tetragonal SnInAgSe4 [I-4, no. 82] / r2SCAN meta-GGA / electronic part of the relative permittivity (ε_el): 7.87
orthorhombic Ga4CoSr(001) surface [Pmma, no. 51], NM calculation / GGA-PBEsol / γ_surf: 0.8 J/m2
tetragonal PbSbO2Cl [I4mm, no. 107] / ensemble Monte Carlo (on r²SCAN's valleys corrected by HSE06) / relative decrease in electron velocity between the peak-velocity field and twice that field: 27 % / electron peak velocity v_peak: 1.23 10⁷ cm/s / field E at which electron v_d reaches 90% of v_max: 400 kV/cm / electron mobility parallel to the electric field (Monte Carlo): 49 cm²/(V s) / electron peak-velocity field: 530 kV/cm / average electron energy at 100 kV/cm: 0.044 eV
monoclinic SnMg3SrN4(001) surface [Cm, no. 8] / r2SCAN meta-GGA (remark: may be polar) / γ_surf: 1.4 J/m2
monoclinic V3CaO8 [P21/m, no. 11] / PBEsol+U, of the electrons alone, at long wavelengths / real part of the refractive index: 3.356 / double refraction: 2.213
LuAuO2 [R-3m] / HSE06 hybrid DFT / E_form: -2.3 eV per atom
MnTa2S4 [P-3m1] / r²SCAN+rVV10 / atomic volume: 17 Å^3/atom
monoclinic NiTeO4 [P21/c, no. 14], start: r²SCAN / DFT (r²SCAN) / energy gap E_g of the r²SCAN calculation used as input to G₀W₀: 1.08 eV